DFT results

the study of a defect (r2SCAN+rVV10, against HSE06's band edges, with one trapped carrier's self-interaction removed) gives P on S's site in LiCd2Zn2AlS6 [P1] a defect's formation energy in mid-gap, under the growth that favours it of 0.85 eV. the study of a defect (r2SCAN, against HSE06's band edges) gives H at an interstitial site in AlWO4F [C2/c, No. 15] a defect's formation energy in mid-gap, under the growth that favours it of 0.58 eV. the study of a defect (r2SCAN, against HSE06's band edges, with one trapped carrier's self-interaction removed) predicts that F on O's site in Al2Si2O7 [Aea2] has a defect's formation energy in mid-gap, under the growth that favours it of 0.45 eV. the study of a defect (r2SCAN, against HSE06's band edges, with one trapped carrier's self-interaction removed) predicts that Li substituting for Be in Mg3Be4Te7 [C2, No. 5] has a defect's formation energy in mid-gap, under the growth that favours it of -0.08 eV. the study of a defect (r2SCAN+rVV10, against HSE06's band edges) gives Si substituting for As in MgAlAsTe [Pca2_1, No. 29] a defect's formation energy in mid-gap, under the growth that favours it of 0.93 eV. the study of a defect (r2SCAN, against HSE06's band edges) predicts that Cl at an interstitial site in cubic scandium sesquioxide has a defect's formation energy in mid-gap, under the growth that favours it of 4.54 eV and a mid-gap cost of interstitial Cl from its element of 3.34 eV. the study of a defect (r2SCAN+rVV10, against HSE06's band edges) gives H at an interstitial site in AgCd2GaTe4 [I-42m, No. 121] a defect's formation energy in mid-gap, under the growth that favours it of 1.74 eV. the study of a defect (r2SCAN, against HSE06's band edges, with one trapped carrier's self-interaction removed) gives F at an interstitial site in ordered Ga0.5Al1.5O3 [Cm, No. 8] a defect's formation energy in mid-gap, under the growth that favours it of 2.41 eV and a mid-gap cost of interstitial F from its element of -0.54 eV. the study of a defect (r2SCAN, against HSE06's band edges) predicts that P substituting for S in Y3CuSiS7 [P6_3, No. 173] has a defect's formation energy in mid-gap, under the growth that favours it of 1.34 eV, a peak energy of the acceptor's emission of 1.39 eV and a defect's classical barrier to capture of 0.90 eV. the study of a defect (r2SCAN+rVV10, against HSE06's band edges) predicts that H at an interstitial site in wurtzite boron monoarsenide has a defect's formation energy in mid-gap, under the growth that favours it of 2.66 eV. the study of a defect (r2SCAN, against HSE06's band edges) gives H at an interstitial site in chalcopyrite In0.5Al0.5As a defect's formation energy in mid-gap, under the growth that favours it of 1.84 eV. the study of a defect (r2SCAN, against HSE06's band edges) gives H at an interstitial site in Ba3BiBO3 [P6_3/mmc, No. 194] a defect's formation energy in mid-gap, under the growth that favours it of 1.27 eV.